DFT results

[TM] trigonal Al2 Mg3 Pd4 [P-3m1], neutral Mg-on-Al antisite (Mg_Al), cell size N_atoms = 36: mean density of states in a window of roughly ±0.4 eV centred on E_F = 0.381 states/eV per atom
[AM05] tetragonal Al1 Pd1 Pt6 [P4/mmm]: mean density of states in a window of roughly ±0.4 eV centred on E_F = 0.954 states/eV per atom
[DFT (PBEsol)] orthorhombic ordered Zr0.4Ti0.6C [Immm], Ta substituting for Ti (Ta_Ti) (site 2 of 2), sublattice concentration 1/15: mean density of states in a window of roughly ±0.4 eV centred on E_F = 0.179 states/eV per atom
[DFT (PBEsol)] Y2Pt2Bi [P4/mbm] (remark: doubtful): mean density of states in a window of roughly ±0.4 eV centred on E_F = 0.416 states/eV per atom
[r2SCAN+D3(BJ)] monoclinic Re1 S6 Se2 Sn2 W1 [Cm]: mean density of states in a window of roughly ±0.4 eV centred on E_F = 0.253 states/eV per atom, mixing enthalpy with respect to C2/m SnWS3Se and C2/m SnReS3Se = -0.394 meV atom⁻¹
[r2SCAN+SOC] monoclinic In4 S2 Se3 [C2/m]: mean density of states in a window of roughly ±0.4 eV centred on E_F = 0.233 states/eV per atom
[DFT (r2SCAN)] orthorhombic Co1 Fe1 Ni3 Pt1 V2 [Imm2]: mean density of states in a window of roughly ±0.4 eV centred on E_F = 0.733 states/eV per atom, spin polarization ratio near the Fermi energy = -7.88 %, largest single-site spin moment (m_max) = 3.140 μB, mixing enthalpy with respect to I4mm V2Fe2PtNi3 and I4mm V2Co2PtNi3 = -24.45 meV atom⁻¹
[MS-B86bl] calcium-intercalated graphite (CaC6), Zr substituting for Ca (Zr_Ca), sublattice concentration 1/8: mean density of states in a window of roughly ±0.4 eV centred on E_F = 0.177 states/eV per atom